Calculated properties

NiPS3 (C2/m), neutral C interstitial, 30-atom cell | rVV10 | total magnetic moment per cell 0.000 Bohr magnetons | largest single-site spin moment (m$_{max}$) 1.100 Bohr magnetons